Simulation summary

r2SCAN+U gives Bi2Fe4O9 [Pbam] a ΔV/V$_0$ on Li insertion of 5.9 %, an average Li insertion potential vs. Li metal of 1.58 V, an energy of the Li-filled structure relative to competing phases of 103 meV per atom, an incorporated Li content x (atoms/f.u.) of 2 and a mean binding energy of lithium atoms in the host's interstices of 1.58 eV.

r2SCAN+U predicts that monoclinic K$_2$Ba(VO)$_2$(P$_2$O$_7$)$_2$ [Cm] has a ΔV/V$_0$ on Li insertion of -2.8 %, an average Li insertion potential vs. Li metal of 1.88 V, an energy of the Li-filled structure relative to competing phases of 97 meV per atom, an incorporated Li content x (atoms/f.u.) of 1 and a mean binding energy of lithium atoms in the host's interstices of 1.88 eV.

r2SCAN+U predicts that trigonal NiTc$_2$O$_8$ [P-3c1] has a ΔV/V$_0$ on Li insertion of -11.3 %, an average Li insertion potential vs. Li metal of 2.67 V, an energy of the Li-filled structure relative to competing phases of 56 meV per atom, an incorporated Li content x (atoms/f.u.) of 1 and a mean binding energy of lithium atoms in the host's interstices of 2.67 eV.